First-principles data

According to r2SCAN + Kubo-Greenwood on PBEsol geometries, randomly placed Re atoms on Rh sites in Rh [Fm-3m] (12.0 per 100 lattice sites, atoms at rest, averaged over directions) has a residual resistivity of 20.4 μΩ cm and a residual resistivity per defect concentration of 1.7 μΩ cm per % of sites. According to r2SCAN + Kubo-Greenwood on PBEsol geometries, randomly distributed Rh_Ni substitutional defects in NiSi [Pnma, No. 62] (12.0 per 100 lattice sites, or 24% of the Ni sites, atoms at rest, averaged over directions) (remark: a cell changed shape, which a film might not allow) has a residual resistivity of 45.2 μΩ cm and a residual resistivity per defect concentration of 3.8 μΩ cm per % of sites. At the LDA + Kubo-Greenwood on PBEsol geometries level, anti-site disordering in RuAl [Pm-3m, No. 221] (long-range order parameter 0.00, where 1 is ordered and 0 random, begun with parallel moments, atoms at rest, averaged over directions, two spin channels in parallel) (remark: not checked against measurements; spin mixing could raise it; a cell changed shape, which a film might not allow; it may no longer have this structure; relaxed without spin) shows a residual resistivity of 182 μΩ cm. According to r2SCAN + Kubo-Greenwood on PBEsol geometries, randomly distributed Ta_Sc substitutional defects in Al3Sc [Pm-3m, No. 221] (12.0 per 100 lattice sites, or 48% of the Sc sites, atoms at rest, averaged over directions) has a residual resistivity of 37.2 μΩ cm and a residual resistivity per defect concentration of 3.1 μΩ cm per % of sites.